tetragonal AlGa$_{2}$YN$_{4}$ in I$\bar{4}$m2, no. 119 / DFT-PBE / cell volume per atom 11.1 Å³/atom
rhombohedral GeSc$_{2}$Se$_{2}$Te$_{2}$ in R3m, no. 160, (0001) plane strained biaxially by +1% / rVV10 / mean density of states in a window of roughly ±0.2 eV centred on E$_{F}$ 0.243 states/eV per atom / strain energy per atom 1.619 meV/atom / average in-plane stress (σ$_{xx}$ + σ$_{yy}$)/2 (tensile > 0) 0.913 GPa
orthorhombic Al$_{2}$NiCo in Imm2, no. 44 / EAM (force field) / cell volume per atom 13.2 Å³/atom
tetragonal In$_{2}$KCSb in P4mm, no. 99 / DFT-r2SCAN / cell volume per atom 28.2 Å³/atom
rhombohedral AlAgO$_{2}$ in R3m, no. 160, under 3 GPa / HSE06@PBE / theoretical smallest direct gap 3.119 eV
hexagonal ZrHfCN in P$\bar{6}$m2, no. 187, (0001) plane strained biaxially by -3% / DFT-PBEsol (remark: doubtful: it includes the strain energy of another functional's geometry) / strain energy per atom 16.18 meV/atom
monoclinic VTi$_{2}$CrC$_{4}$ in C2/m, no. 12, (100) plane strained biaxially by +0.8% / DFT-r2SCAN / mean density of states in a window of roughly ±0.2 eV centred on E$_{F}$ 0.474 states/eV per atom / strain energy per atom 2.287 meV/atom / average in-plane stress (σ$_{xx}$ + σ$_{yy}$)/2 (tensile > 0) 4.881 GPa
Cu2InGaO4 in P-3m1 / DFT-PBE / electron effective mass 0.44 mₑ
Sr3ZrSn2O9 in P-3m1 / DFT-PBE / cell volume per atom 14.1 Å³/atom
cubic CdKI$_{3}$ in Pm$\bar{3}$m, no. 221, under 2 GPa / DFT-PBEsol / mean density of states in a window of roughly ±0.2 eV centred on E$_{F}$ 0.281 states/eV per atom
monoclinic B$_{2}$NP in C2/m, no. 12 / PET-OMat-S+D3(BJ) (machine-learned potential) / lowest optical-branch frequency at the BZ center (negative for an imaginary mode) 52.81 cm⁻¹
NbW2Mo3 in C2/m, -1.6% biaxial strain in the (001) plane / DFT-PBE / theoretical electronic band gap 0.00 eV
orthorhombic AlCrO$_{2}$Cl$_{2}$ in Pmm2, no. 25, +1.5% strain applied along the [010] axis / SCAN / net spin moment 0.50 Bohr magnetons per atom
trigonal Zn$_{3}$Cd$_{3}$S$_{4}$Se$_{2}$ in P3m1, no. 156, under biaxial strain of -3% in the (0001) plane, other dimensions fixed / HSE06@PBE / theoretical electronic band gap 1.54 eV
GeS2 in P42/nmc, -4.5% biaxial strain in the (001) plane / PBE+D3(BJ) (remark: doubtful) / lowest optical-branch frequency at the BZ center (negative for an imaginary mode) 33.19 cm⁻¹
trigonal BaSb$_{2}$O$_{6}$ in P$\bar{3}$1m, no. 162, under biaxial strain of -3.6% in the (11$\bar{2}$0) plane, other dimensions fixed / DFT-PBEsol / strain energy per atom 29.95 meV/atom / average in-plane stress (σ$_{xx}$ + σ$_{yy}$)/2 (tensile > 0) -8.771 GPa